Calculations on an O atom (bonded to 2 In and 1 Ga; 3.16 Å from the defect) at an O vacancy (charge +2; the missing O was bonded to 3 In and 1 Ga; nearest metals In at 2.0 Å, Ga at 2.2 Å, In at 2.4 Å, In at 2.8 Å and Zn at 3.5 Å) in low-density amorphous structure of InGaZnO4 at 4.75 grams per cubic centimetre with r2SCAN meta-GGA (remark: such values missed their lab check; a learned potential made the glass) yield a C_Q (e²qQ/h) of ¹⁷O of 4.47 MHz and a quadrupolar asymmetry parameter ηQ of 0.53.